Formula; System; Functional; Electron affinity [eV]; expt.
CsI; (110)-oriented film, thickness t ≈ 11 Å; PBE; 1.68; -
zinc-blende AlAs; (110) face, slab thickness = 10.1 Å; r²SCAN; 4.49; AlAs (F-43m): electron affinity 3.5 eV (300 K)